{"compound": "bare Cu(111) slab", "system": "surface Cu atom (bonded to H and 9 Cu; level with the adsorbate-free surface's top heavy atom; one of 2 alike) beside reacted AlH3(NMe3) (split into C3H11AlN (on Cu) and H (on Cu)), areal coverage of 1.14 per square nanometer", "method": "PBEsol ΔSCF on r2SCAN+rVV10 geometries", "remark": "its lab check passed, but had no case like this; other products may be lower", "Cu 2p3/2 BE (vs. EF, one-point calibration to experiment) [eV]": 932.74, "copper 2p3/2 core-electron binding energy shift (ΔCEBE) from the same level in the substrate [eV]": -0.07}